Computed values

| formula | space group | case | functional | remark | result | measured |
|---|---|---|---|---|---|---|
| tetragonal CoAgAl2(110) surface | P4/mmm, No. 123 | 6.1 Å film | DFT-PBE | - | work function 4.68 eV | - |
| trigonal Cd3SSe2 | P-3m1, No. 164 | antimony dopant on a sulfur site, 1 in 4 | LDA (VWN) | - | density of states N(E) averaged over approximately EF ± 0.4 eV 0.270 states/eV per atom | - |
| rhombohedral MgAg(11-20) surface | R-3m, No. 166 | 4.5 Å film | BLYP | doubtful: it includes the strain energy of another functional's geometry | surface energy σ 0.56 J m-2 | - |
| rhombohedral MnBi2Se2Te2 | R3m, No. 160 | - | rev-vdW-DF2 | - | maximum local spin moment 4.200 Bohr magnetons | - |
| orthorhombic TiNbGe2Si2 | F222, No. 22 | - | DFT-PBEsol | - | cell length a 4.888 Å; b 8.428 Å; lattice parameter c 8.679 Å; density 6.357 g/cm³; average distance from each atom to its closest neighbor 2.575 Å; smallest interatomic separation 2.561 Å | - |
| ScInN2 | P3m1 | - | DFT-PBE | - | G_VRH 48.21 GPa; aggregate Young's modulus Y (VRH) 128.7 GPa; elastic stiffness c11 212.2 GPa; elastic stiffness c12 110.2 GPa; elastic stiffness c13 94.12 GPa | - |
| rock-salt NiO | - | fluorine dopant on an oxygen site, 1 in 16 | revPBE | doubtful: the cells may be in different spin or electronic states, so their differences needn't come from the stated change | density of states N(E) averaged over approximately EF ± 0.4 eV 0.525 states/eV per atom; spin polarization P close to the Fermi level -17.14 %; total spin magnetic moment of the cell 28.16 Bohr magnetons; maximum local spin moment 1.467 Bohr magnetons | - |
| Al2TaNbTe8 | - | sheet | PET-MAD-S 1.6 (machine-learned potential) | - | mixing energy relative to isostructural AlNbTe4 and AlTaTe4 sheets 0.062 meV atom⁻¹ | - |
| monoclinic Mg3ZnO4 | C2/m, No. 12 | - | rigid-ion Morse (force field) | - | volume per atom 9.4 Å³/atom | - |
| tetragonal HfCoNiSi2 | I-4m2, No. 119 | copper dopant on a silicon site, 1 in 10 | r²SCAN+rVV10 | doubtful | total spin magnetic moment of the cell 4.796 Bohr magnetons | - |
| tetragonal Li3Cl2I(110) surface | I4/mmm, No. 139 | 8.2 Å film | PBE0@PBE | - | ionization energy 7.59 eV | - |
| monoclinic SnGeSeTe | Pm, No. 6 | sheet, 2 layers | r²SCAN+rVV10 | doubtful | cleavage energy 0.53 J m-2 | - |
| NiAs-type ZrTe | P6_3/mmc, No. 194 | iodine dopant on a tellurium site, 1 in 18 | PET-OMat-S (machine-learned potential) | - | energy of substitution 1.15 eV | - |
| monoclinic Cd2In2AlGaO8 | C2/m, No. 12 | - | DFT-PBE | - | calculated band gap Eg 1.19 eV | - |
| rhombohedral InGaP2(11-20) surface | R-3m, No. 166 | 3.8 Å film | DFT-PBE | - | density of states N(E) averaged over approximately EF ± 0.2 eV 0.207 states/eV per atom | - |
| orthorhombic Hg2Zn3S4Se(010) surface | Imm2, No. 44 | 5.9 Å film | DFT-PBEsol | - | CBM depth below vacuum 4.26 eV | - |
| monoclinic La4S5O(010) surface | Cm, No. 8 | 4.3 Å film | PBE+D3(BJ) | doubtful: it includes the strain energy of another functional's geometry | surface energy σ 0.79 J m-2 | - |
| WMoSi4 | C2/m | (100) surface, 11.8 Å film | SevenNet-0 (machine-learned potential) | - | surface energy σ 1.18 J m-2 | - |
| monoclinic Ti5S8 | C2/m, No. 12 | chlorine dopant on a sulfur site (site 2 of 3), 1 in 16 | DFT-PBEsol | - | cell length a 11.48 Å; b 6.757 Å; lattice parameter c 8.121 Å; average distance from the impurity site to the 4 nearest atoms 2.557 Å; volume change per atom 0.631 % | - |
| 2H-LaBr2 | - | - | PET-OMat-S (machine-learned potential) | doubtful: it includes the strain energy of another functional's geometry | formation energy from the elements -1.93 eV/atom | - |
| rhombohedral GeBiSbTe4 | R3m, No. 160 | sheet, 2 layers | DFT-PBEsol | - | calculated band gap Eg 0.00 eV | bulk GeBiSbTe4 (trigonal, R-3m): band gap 0.2 eV |
| monoclinic HfPtS4 | P2/m, No. 10 | sheet, 2 layers | HSE06@PBE | - | CBM depth below vacuum 4.91 eV | - |
| In4GaAlN6 | Cm | - | mBJ | - | CBM effective mass 0.18 m₀ | - |
| orthorhombic Al3AsN2 | Cmc2_1, No. 36 | - | DFT (LDA) | doubtful: it includes the strain energy of another functional's geometry | formation energy from the elements -1.26 eV/atom | - |
| 2H-WTe2 | - | sheet, 1 layer | optB88-vdW | - | hole effective mass (harmonic mean over directions) 0.429 m₀ | - |
| InGaPAs | R3m | (11-20) surface, 6.1 Å film | PW91 | - | CBM depth below vacuum 4.50 eV | - |
| tetragonal GeSc2S4(100) surface | I-4m2, No. 119 | 7.8 Å film | DFT-PBE | doubtful: it includes the strain energy of another functional's geometry | surface energy σ 0.30 J m-2 | - |
| rock-salt CdO(001) surface | - | 14.1 Å film | r²SCAN+rVV10 | - | surface energy σ 0.98 J m-2 | CdO (Fm-3m): mean surface energy 0.5 J/m² (rough surface enthalpy from heat of dissolution of powder, heat of solution calorimetry) |
| YScN2 | C2/m | (010) surface, 8.3 Å film | DFT-PBEsol | - | surface energy σ 2.53 J m-2 | - |
| trigonal W2Se3Te | P3m1, No. 156 | - | rev-vdW-DF2 | - | calculated maximum gap around the Fermi energy 0.721 eV; calculated gap between the highest occupied and lowest unoccupied levels 0.721 eV | - |
| monoclinic Cd2HgZn5S8 | Pm, No. 6 | - | PBE+D3(BJ) | - | formation energy from the elements -0.83 eV/atom | - |
| tetragonal NaAlGe | P4/nmm, No. 129 | copper dopant on a germanium site, 1 in 8 | DFT-PBE | - | density of states N(E) averaged over approximately EF ± 0.4 eV 0.235 states/eV per atom | - |